Simulation summary

Compound, Space group, System, Method, Result
InGaSTe, Pm, +2% biaxial strain in the (001) plane, PBEsol, strain energy 2.739 meV/atom; mean in-plane stress σ∥ (positive = tensile) 0.814 GPa
tetragonal cesium silver chloride Cs5AgCl4, I4/mmm, under uniaxial strain of +0.8% in the [001] direction, PET-MAD-S 1.6 (machine-learned potential), strain energy 0.261 meV/atom; uniaxial tensile stress (negative in compression) 0.226 GPa
trigonal Si3GeSn2, P3m1, under biaxial strain of -1.5% in the (0001) plane, MACE-MPA-0 (machine-learned potential), strain energy 4.314 meV/atom; mean in-plane stress σ∥ (positive = tensile) -1.824 GPa
tetragonal magnesium cadmium telluride MgCdTe2, P-4m2, under biaxial strain of +1.5% in the (001) plane, LDA, strain energy 1.796 meV/atom; mean in-plane stress σ∥ (positive = tensile) 0.583 GPa
InS, R-3m, "-3% biaxial strain in the (0001) plane, other dimensions held", r²SCAN+D3(BJ), strain energy 17.57 meV/atom; mean in-plane stress σ∥ (positive = tensile) -3.698 GPa
orthorhombic intermetallic Hf3TiIn, Imm2, under uniaxial strain of +3% in the [100] direction, MACE-MPA-0 (machine-learned potential), strain energy 3.602 meV/atom; uniaxial tensile stress (negative in compression) 1.608 GPa
monoclinic NbAs2 (niobium diarsenide), C2/m, under biaxial strain of +1.5% in the (001) plane, optB86b-vdW, strain energy 6.965 meV/atom; mean in-plane stress σ∥ (positive = tensile) 3.842 GPa
rhombohedral tin germanide SnGe3, R3m, under biaxial strain of +1% in the (0001) plane, GFN1-xTB (tight binding), strain energy 1.856 meV/atom; mean in-plane stress σ∥ (positive = tensile) 1.125 GPa